Calculated properties

Task: estimate the r2SCAN result for a suspended (112)-oriented film, 0.65 nm in thickness, of TaP (I4<sub>1</sub>md) (6 atomic planes, asymmetric terminations, upper face ending in Ta, 300 K, conduction in the [1-10] direction, site-projected within atomic spheres) (remark: magnetic here, unlike the bulk, perhaps spuriously; functionals differ widely on its moments).
Answer: layer-resolved ballistic conductance fraction (layer 1 from the top, Ta plane) 43.2 %, layer-resolved ballistic conductance fraction (layer 2 from the top, P plane) 3.8 %, layer-resolved ballistic conductance fraction (layer 3 from the top, Ta plane) 18.9 %, layer-resolved ballistic conductance fraction (layer 4 from the top, P plane) 1.6 %, layer-resolved ballistic conductance fraction (layer 5 from the top, Ta plane) 29.8 % and layer-resolved ballistic conductance fraction (layer 6 from the top, P plane) 2.8 %

Task: estimate the r2SCAN result for a suspended (101)-oriented film, 1.78 nm in thickness, of WSi<sub>2</sub> (I4/mmm) (conduction along [010] at 300 K, partitioned by atomic-sphere projection weights, slab of 18 atomic layers cleaved to leave Si 0.99 Å above the underlying W plane on each face).
Answer: layer-resolved ballistic conductance fraction (layer 7 from the top, Si plane) 0.6 %, layer-resolved ballistic conductance fraction (layer 8 from the top, W plane) 7.7 % and layer-resolved ballistic conductance fraction (layer 9 from the top, Si plane) 0.5 %

Q: What does r2SCAN give for a free-standing 0.94 nm thick (10-10) film of Ru (P63/mmc) (8 atomic layers, both faces Ru-terminated and cut 0.78 Å above the next layer, 300 K, current along [1-210], by projection on atomic spheres) (remark: magnetic here, unlike the bulk, perhaps spuriously; functionals differ widely on its moments)?
A: The proportion of the total ballistic conductance G<sub>bal</sub> in atomic plane 1, counting from the top is 14.0 %, the proportion of the total ballistic conductance G<sub>bal</sub> in atomic plane 2, counting from the top is 13.2 %, the proportion of the total ballistic conductance G<sub>bal</sub> in atomic plane 3, counting from the top is 12.3 % and the proportion of the total ballistic conductance G<sub>bal</sub> in atomic plane 4, counting from the top is 10.5 %.

Q: What does r2SCAN give for a suspended (111)-oriented film, 1.11 nm in thickness, of Ir (Fm-3m) (5-atomic-layer slab, ordered H adsorption on the top side at 7.8 × 10¹⁴ atoms/cm², conduction along [10-1] at 300 K, site-projected within atomic spheres)?
A: The ballistic conductance projected onto the H adsorbate, normalized to the total is 0.1 %, the proportion of the total ballistic conductance G<sub>bal</sub> in atomic plane 1, counting from the top is 19.5 %, the proportion of the total ballistic conductance G<sub>bal</sub> in atomic plane 2, counting from the top is 17.7 %, the proportion of the total ballistic conductance G<sub>bal</sub> in atomic plane 3, counting from the top is 16.9 %, the proportion of the total ballistic conductance G<sub>bal</sub> in atomic plane 4, counting from the top is 21.4 % and the proportion of the total ballistic conductance G<sub>bal</sub> in atomic plane 5, counting from the top is 24.5 %.

Task: estimate the r2SCAN result for an isolated [110] nanowire with a diameter of 2.04 nm, made of Ag (Fm-3m) (periodic cell of 55 atoms, current parallel to the wire at 300 K, weighted by atomic-sphere projections) (remark: the k-mesh may miscount a channel).
Answer: fraction of the ballistic conductance carried by undercoordinated atoms 41.0 %

Q: What does r2SCAN give for a suspended (100)-oriented film, 3.94 nm in thickness, of Mo (Im-3m) (25 monolayers, 300 K, transport along [001], projected onto atomic spheres)?
A: The proportion of the total ballistic conductance G<sub>bal</sub> in atomic plane 1, counting from the top is 10.2 %, the proportion of the total ballistic conductance G<sub>bal</sub> in atomic plane 2, counting from the top is 2.5 %, the proportion of the total ballistic conductance G<sub>bal</sub> in atomic plane 3, counting from the top is 4.4 %, the proportion of the total ballistic conductance G<sub>bal</sub> in atomic plane 4, counting from the top is 2.8 %, the proportion of the total ballistic conductance G<sub>bal</sub> in atomic plane 5, counting from the top is 3.7 % and the proportion of the total ballistic conductance G<sub>bal</sub> in atomic plane 6, counting from the top is 3.1 %.

Task: estimate the r2SCAN result for a suspended (111)-oriented film, 3.07 nm in thickness, of ScAl<sub>3</sub> (Pm-3m) (13-atomic-layer slab, ordered H adsorption on the top side at 3.5 × 10¹⁴ atoms/cm², conduction along [10-1] at 300 K, site-projected within atomic spheres).
Answer: relative contribution of atomic layer 6 from the top (aluminum and scandium) to the ballistic conductance 8.7 %, relative contribution of atomic layer 7 from the top (aluminum and scandium) to the ballistic conductance 8.3 %, relative contribution of atomic layer 8 from the top (aluminum and scandium) to the ballistic conductance 8.0 %, relative contribution of atomic layer 9 from the top (aluminum and scandium) to the ballistic conductance 8.1 %, relative contribution of atomic layer 10 from the top (aluminum and scandium) to the ballistic conductance 6.7 % and relative contribution of atomic layer 11 from the top (aluminum and scandium) to the ballistic conductance 6.3 %

Task: estimate the r2SCAN result for a free-standing 0.45 nm thick (100) film of RuAl (Pm-3m) (3 atomic layers, both faces Al-terminated, 300 K, current along [010], by projection on atomic spheres) (remark: magnetic here, unlike the bulk, perhaps spuriously).
Answer: layer-resolved ballistic conductance fraction (layer 1 from the top, Al plane) 14.6 % and layer-resolved ballistic conductance fraction (layer 2 from the top, Ru plane) 70.8 %

Task: estimate the r2SCAN result for an isolated [2-1-10] nanowire with a diameter of 0.83 nm, made of MoP (P-6m2) (12-atom Mo<sub>6</sub>P<sub>6</sub> repeat unit, axial transport at 300 K, atomic-sphere projection) (remark: magnetic here, unlike the bulk, perhaps spuriously; functionals differ widely on its moments).
Answer: fraction of the ballistic conductance carried by undercoordinated atoms 91.0 %

Q: What does r2SCAN give for a suspended (100)-oriented film, 1.1 nm in thickness, of CoSi (P2<sub>1</sub>3) (20-atomic-layer slab, both surfaces Co/Si-terminated and cut 1.32 Å above the next Co/Si layer, T = 300 K, transport along the lower-conductance in-plane <100> direction, projected onto atomic spheres) (remark: magnetic here, unlike the bulk, perhaps spuriously; functionals differ widely on its moments)?
A: The layer-resolved ballistic conductance fraction (layer 13 from the top, Si plane) is 0.3 %, the layer-resolved ballistic conductance fraction (layer 14 from the top, Co plane) is 3.6 %, the layer-resolved ballistic conductance fraction (layer 15 from the top, Co plane) is 5.1 %, the layer-resolved ballistic conductance fraction (layer 16 from the top, Si plane) is 0.5 %, the layer-resolved ballistic conductance fraction (layer 17 from the top, Si plane) is 0.5 % and the layer-resolved ballistic conductance fraction (layer 18 from the top, Co plane) is 7.8 %.

Task: estimate the r2SCAN result for a suspended (111)-oriented film, 3.03 nm in thickness, of AlIr (Pm-3m) (35 atomic layers thick, Al-terminated top and bottom, current in the [10-1] direction at 300 K, site-projected within atomic spheres).
Answer: layer-resolved ballistic conductance fraction (layer 25 from the top, Al plane) 0.2 %, layer-resolved ballistic conductance fraction (layer 26 from the top, Ir plane) 4.2 %, layer-resolved ballistic conductance fraction (layer 27 from the top, Al plane) 0.2 %, layer-resolved ballistic conductance fraction (layer 28 from the top, Ir plane) 4.7 %, layer-resolved ballistic conductance fraction (layer 29 from the top, Al plane) 0.3 % and layer-resolved ballistic conductance fraction (layer 30 from the top, Ir plane) 5.1 %

Task: estimate the r2SCAN result for an isolated [001] nanowire with a diameter of 1.02 nm, made of MoSi<sub>2</sub> (I4/mmm) (48-atom Mo<sub>16</sub>Si<sub>32</sub> repeat unit, axial transport at 300 K, atomic-sphere projection) (remark: the k-mesh may miscount a channel).
Answer: fraction of the ballistic conductance carried by undercoordinated atoms 91.0 %